Calculated properties

Q: What does DFT (r2SCAN) give for a B_O center in cubic MgO in Fm-3m, #225 (charge-neutral, N↑ − N↓ = 3)?
A: The radial distance R of the 6 nearest Mg atoms from B is 2.21 angstrom and the B–Mg stretching force constant for the 6 nearest Mg neighbors is 5.3 eV/Å².